Compound	System	Theory	Remark	Result
amorphous HfO2 surface with an OH density of 6.7 nm⁻²	(cyclopentadienyl)tris(dimethylamido)hafnium adsorbed on a full inhibitor layer of iodoethane (bound by EtI → C2H5* + I*; 1.7 per nm²), supercell area of 1.19 nm²	r2SCAN+rVV10	not checked against measurements; one patch of a glass that a learned potential made	molecular ΔE_ads (negative for binding) -1.05 eV
wurtzite GaN with 8.33% In on the cation sublattice	single-domain (0001) epitaxial film, +2% biaxial strain, alloy modeled by one Ga44In4N48 SQS	r2SCAN+rVV10	not checked against measurements	elastic stiffness constant C11 314 GPa; elastic stiffness constant C12 105 GPa; elastic stiffness constant C13 91 GPa; elastic stiffness constant C33 342 GPa; elastic stiffness constant C44 94 GPa
oxygen interstitial close to the amorphous Al2O3/amorphous InGa3Zn2O8 interface	0.9 Å into the amorphous InGa3Zn2O8 from interface 2, bonded to 1 Al + 1 In + 1 O at charge +2, bonded to 1 Ga + 1 In + 1 Zn at charge -2, Fermi level at the VBM of amorphous InGa3Zn2O8, against O2 molecules	HSE06	one site in one model; includes a wider rearrangement of the stack; the defect moves or rebonds away from this site; not converged with the cell's size; its depth differs with its charge; not checked against measurements	E_f (q = -1) 3.13 eV; E_f (q = -2) 4.24 eV
amorphous InGaZnO4 quenched at 270 K/ps	In atom (bonded to 5 O; 3.29 Å from the defect) at interstitial H (charge +1; as a hydroxyl; nearest metals Zn at 2.6 Å, Ga at 2.7 Å, In at 2.7 Å, Zn at 2.7 Å and Zn at 2.8 Å)	r2SCAN	not checked against measurements; a learned potential made the glass; without the cell's charged background, about 0.2 eV higher per unit of positive charge; with the core hole its sign may differ	In 1s XPS binding energy shift (initial-state approximation) referenced to the mean of all In sites in the defect-free film -0.05 eV; In 1s binding energy shift in the initial-state approximation, relative to the same atom without the defect -0.01 eV
the aqueous conversion of [Ni(C2H7NO)(H2O)4]²⁺ (octahedral, triplet, ligand bound by 1 alcohol OH and 1 amine N, protonated at coordinated alcohol O) to [Ni(C2H7NO)(H2O)5]²⁺ (octahedral, triplet, ligand bound by 1 amine N, protonated at alcohol O)	balanced by liquid water; ligand, in any protonation state: ethanolamine	LC-ωPBE-D3(BJ)/SMD//B3LYP-D4 with no outer waters	not checked against measurements	standard Gibbs free energy change at 25 °C 24.1 kJ mol⁻¹
In-Ga-Zn oxide (amorphous, 1:3:2 metal atomic ratio)	O atom (bonded to 2 Ga and 1 Zn; 3.59 Å from the defect) at interstitial H (charge -1; as a hydroxyl; nearest metals Zn at 2.4 Å, Zn at 2.5 Å, Ga at 2.5 Å, Zn at 2.8 Å and In at 3.1 Å)	HSE06 on r2SCAN geometries	such values missed their lab check; a learned potential made the glass; metals trap two of the electrons, and in HSE06 such forms are almost never as stable as charge +1; includes a lasting rearrangement of the glass	¹⁷O quadrupolar coupling constant C_Q 4.94 MHz
amorphous hydrogenated silicon with 10 at.% hydrogen content (simulated as H12Si108)	reaction Si-Si + NH3 → Si-NH2 + H-Si of one molecule with one Si-Si bond, at one 2.48 Å bond picked for a low transition state, with the attacked Si bonded to 1 H and 3 Si, and the leaving Si to 4 Si at angles of 101°, 118° and 126° to the bond	rev-vdW-DF2 on r2SCAN+rVV10 geometries	the same calculation in r2SCAN+rVV10 missed its lab check on reaction energies; a learned potential made the glass; some cells of the glass have a lower form	Δ_rE relative to the infinitely separated molecule and glass, negative if exoergic -0.41 eV
O solute at the Σ9 (114)[1-10] STGB in fcc Cu	interstitial solute, N/A = 3.69 nm⁻²	LAK + Landauer transport	the same calculation in r2SCAN missed its lab check on pure metals' clean boundaries; a lower structure may exist; may not be converged	ΔRA relative to the clean boundary 0.305 fΩ m²; areal resistance 0.427 fΩ m²; mean electron reflectance 32.5 %; Landauer G/A 0.7620 ×10¹⁵ S/m²
Al(C2H5)3* → Al(C2H5)2* + C2H5* on I-precovered, Al-terminated Al3Ti(110) (6.4 I/nm²)	A = 1.4 nm²	r2SCAN+rVV10//rev-vdW-DF2	the same calculation in rev-vdW-DF2 missed its lab check on clean surfaces' barriers; the barrier may be too high, as the path starts above the reactants' lowest state	activation energy (E_a) relative to the adsorbed reactant state 2.02 eV; E_TS relative to the gas-phase reactant 1.21 eV
otherwise H-covered Si(110)	band of the bend of SiH bonded to three Si (4 modes per cell) at the reacting site before the step BH3(g) → BH2* + H* (at two bonded surface atoms (bare Si and bare Si)), 1.3 nm² cell	PBEsol	-	intensity-weighted average harmonic wavenumber 588 cm-1
Ga-Zn-O in the amorphous phase (Ga:Zn at. ratio 1:1)	Zn atom (bonded to 4 O; 3.12 Å from the defect) at an O vacancy holding two H (charge 0; as two H on metals; the missing O was bonded to 2 Ga and 1 Zn; nearest metals Ga at 1.8 Å, Zn at 1.9 Å, Ga at 2.2 Å, Zn at 3.2 Å and Ga at 3.2 Å)	r2SCAN	not checked against measurements; a learned potential made the glass; with the core hole its sign may differ	Zn 1s XPS binding energy shift (initial-state approximation) referenced to the mean of all Zn sites in the defect-free film 0.12 eV; Zn 1s binding energy shift in the initial-state approximation, relative to the same atom without the defect -0.01 eV
aqueous conversion of [RuF3(H2O)3]⁺ (octahedral, triplet) to [RuF3(H2O)4]⁺ (capped octahedral, singlet)	atom balance closed with H2O(liq)	PBE0-D3(BJ)/SMD//B3LYP-D4 with no outer waters	not checked against measurements	standard Gibbs free energy change at 25 °C 106.7 kJ mol⁻¹